formula & symmetry & experiment & method & result \\
\hline
ZnIr$_{2}$Rh$_{3}$ & No. 123 & - & DFT-r2SCAN & rhodium 4d occupation number per atom 8.3; barycentre of the filled part of the Rh 4d band referenced to the Fermi energy -3.07 eV; iridium 5d occupation number per atom 7.8; barycentre of the filled part of the Ir 5d band referenced to the Fermi energy -3.77 eV; zinc 3d occupation number per atom 10; barycentre of the filled part of the Zn 3d band referenced to the Fermi energy -7.24 eV \\
RbPuF4 & Pnma & - & r2SCAN+U & V/N 16 Å³ per atom \\
Ga$_{5}$CuS$_{8}$ & No. 5 & - & r2SCAN + SOC & spin splitting of the valence band 0.00 meV; valence-band spin-splitting strength α$_{v}$ 0.05 eV Å; conduction-band spin splitting 0.00 meV \\
TaCuS$_{2}$ & No. 194 & - & DFT-r2SCAN & copper 3d occupation number per atom 9.7; barycentre of the filled part of the Cu 3d band referenced to the Fermi energy -2.97 eV; tantalum 5d occupation number per atom 4.1; barycentre of the filled part of the Ta 5d band referenced to the Fermi energy -3.54 eV; sulfur 3p occupation number per atom 4.6; barycentre of the filled part of the S 3p band referenced to the Fermi energy -4.91 eV \\
AlGa$_{2}$Nb & No. 139 & - & DFT-r2SCAN & average interband ε₂ between 800 and 2500 nm 12 \\
CeCo2Ge2 & I4/mmm & - & DFT-r2SCAN & log-log slope of magnetic moment versus volume 2.11; bulk modulus −V(∂P/∂V) 110 GPa \\
Sr9CaSi6 & I4/m & - & DFT-r2SCAN & average Bader charge of Sr 1.27 e; average Bader charge of Ca 1.29 e; average Bader charge of Si -2.12 e \\
La6Ag3Ga & P21/m & - & DFT-r2SCAN & V/N 30 Å³ per atom \\
PaSi$_{2}$ & No. 191 & - & DFT-r2SCAN & σ$_{abs}$/V for a small spherical nanoparticle in water at λ = 400–700 nm 14 μm²/μm³; σ$_{abs}$/V for a small spherical nanoparticle in water at λ = 700–1350 nm 4.4 μm²/μm³ \\
La2RuAuC & P4/mmm & - & DFT-r2SCAN & gold 5d occupation number per atom 9.6; barycentre of the filled part of the Au 5d band referenced to the Fermi energy -4.63 eV; carbon 2p occupation number per atom 3.2; barycentre of the filled part of the C 2p band referenced to the Fermi energy -3.01 eV \\
Y3NiGa10 & Pmmm & - & DFT-r2SCAN & zz component of the Ni electric-field-gradient tensor in its principal axis system -0.81 ×10²¹ V/m²; asymmetry parameter of the electric field gradient at Ni 0.11; size of the Ni NMR quadrupolar coupling C$_{Q}$ 3.17 MHz; maximum nickel nuclear quadrupole resonance (NQR) frequency 1.59 MHz \\
Tb4Ni13C4 & Cmmm & - & DFT-r2SCAN & ρλ product along the least favorable axis 29.4 ×10⁻¹⁶ Ω m² \\
CoHf$_{2}$Ge$_{2}$ & No. 12 & - & DFT-r2SCAN & imaginary part of the interband dielectric function at 0.5 eV 38; imaginary part of the interband dielectric function at 0.75 eV 38; imaginary part of the interband dielectric function at 1 eV 33; imaginary part of the interband dielectric function at 1.25 eV 20; imaginary part of the interband dielectric function at 1.5 eV 20; imaginary part of the interband dielectric function at 2 eV 21 \\
InTlSiS$_{4}$ & No. 62 & InTlSiS4 (orthorhombic): density 4.37 g/cm³ & r2SCAN+rVV10 & energy above hull (E$_{hull}$) 22 meV/atom; E$_{coh}$ 3.89 eV atom⁻¹; ρ$_{calc}$ 4.27 g/cm^3; formation energy per atom including spin-orbit coupling -0.701 eV atom⁻¹ \\
SnGa$_{6}$Zn$_{2}$ & No. 12 & - & DFT-r2SCAN & bare intraband plasma frequency ħω_p 7.62 eV; smallest principal value of unscreened ħω_p 7.37 eV; energy of the lowest plasmon mode 13.73 eV; LSPR quality factor −ε′/ε″ (λ = 633 nm) 1.2; solar absorptance of an opaque sample 16 %; T$_{lum}$ (film thickness 10 nm) 10 % \\
Cs2SrZn2Se4 & C2/m & - & r2SCAN+rVV10 & V/N 31 Å³ per atom \\
CuLaSrTe$_{2}$Se & No. 63 & - & r2SCAN+rVV10 & avg. Bader vol. (Sr) 20.4 Å³; avg. Bader vol. (La) 22.0 Å³; avg. Bader vol. (Cu) 16.5 Å³; avg. Bader vol. (Te) 41.8 Å³; avg. Bader vol. (Se) 32.4 Å³ \\
CaRuP$_{2}$O$_{8}$ & No. 12 & - & DFT-r2SCAN & VB1–VB2 splitting in the spin channel of the VBM 0.46 eV \\
AlNi$_{5}$Mn$_{2}$ & No. 69 & - & DFT-r2SCAN & zz component of the Mn electric-field-gradient tensor in its principal axis system 1.78 ×10²¹ V/m²; asymmetry parameter of the electric field gradient at Mn 0.75; size of the Mn NMR quadrupolar coupling C$_{Q}$ 14.2 MHz; maximum manganese nuclear quadrupole resonance (NQR) frequency 3.91 MHz; zz component of the Al electric-field-gradient tensor in its principal axis system -0.27 ×10²¹ V/m²; asymmetry parameter of the electric field gradient at Al 0.05 \\
HgCeI$_{6}$ & No. 162 & - & r2SCAN+rVV10 & mean energy of the filled iodine 5p states measured from the valence band edge -1.40 eV \\
ordered PtIn$_{0.5}$Ga$_{0.5}$ & No. 11 & - & DFT-r2SCAN & formation enthalpy -0.7 eV atom⁻¹ \\
SnAg$_{2}$BaTe$_{3}$S & No. 1 & - & r2SCAN+rVV10 & formation enthalpy -0.7 eV atom⁻¹ \\
U2Al3C4 & P63/mmc & - & DFT-r2SCAN & formation enthalpy -0.3 eV atom⁻¹ \\
AgSbTe2 & R-3m & - & r2SCAN+rVV10 & N(E$_{F}$) including spin-orbit coupling 0.25 per eV per atom \\
NbCs$_{2}$IBr$_{5}$ & No. 107 & - & r2SCAN+rVV10 & V/N 36 Å³ per atom \\
U$_{3}$SrBa$_{4}$O$_{12}$ & No. 5 & - & r2SCAN+U & zz component of the Sr electric-field-gradient tensor in its principal axis system -2.87 ×10²¹ V/m²; asymmetry parameter of the electric field gradient at Sr 0.28; size of the Sr NMR quadrupolar coupling C$_{Q}$ 21.2 MHz; maximum strontium nuclear quadrupole resonance (NQR) frequency 3.51 MHz \\
Ba2CaUO6 & P21/c & Ba2CaUO6 (perovskite type): formation enthalpy -3295.8 kJ/mol, or -3.4159 eV/atom (298.15 K, solution calorimetry) & DFT-r2SCAN & formation enthalpy -3.4 eV atom⁻¹ \\
Ga$_{3}$PdSc$_{3}$ & No. 12 & - & DFT-r2SCAN & zz component of the Pd electric-field-gradient tensor in its principal axis system 6.64 ×10²¹ V/m²; asymmetry parameter of the electric field gradient at Pd 0.46; size of the Pd NMR quadrupolar coupling C$_{Q}$ 106 MHz; maximum palladium nuclear quadrupole resonance (NQR) frequency 30.6 MHz \\
CsCu3S2 & P-3m1 & - & r2SCAN+rVV10 & n-type DOS effective mass 1.2 m_0; effective density of states at the conduction band edge at room temperature 3.5e+19 cm⁻³; energy separation to the next conduction band 1.67 eV; effective mass of a hole (m*$_{h}$) 0.92 m_0; m$_{dh}$* 1.5 m_0; 300 K effective density of valence-band states N$_{V}$ 4.8e+19 cm⁻³ \\
YLaSr$_{2}$S$_{4}$ & No. 10 & - & r2SCAN+rVV10 & reflectance (λ = 450 nm) 6 %; reflectance (λ = 550 nm) 9 %; reflectance (λ = 633 nm) 17 %; reflectance (λ = 650 nm) 22 % \\
Hg$_{3}$LiCs$_{2}$F$_{12}$ & No. 148 & - & DFT-HSE06 & calculated band-gap energy 2.3 eV \\
ZrMnF$_{6}$ & No. 12 & - & r2SCAN+U+rVV10 & effective mass of electrons in the layer plane 4.1 m_0; n-type DOS effective mass 3.9 m_0; effective density of states at the conduction band edge at room temperature 1.9e+20 cm⁻³; energy distance to the next-lowest conduction band with the same spin orientation 0.06 eV; energy distance to the bottom of the conduction band of opposite spin 0.06 eV; effective mass of a hole (m*$_{h}$) 2.2 m_0 \\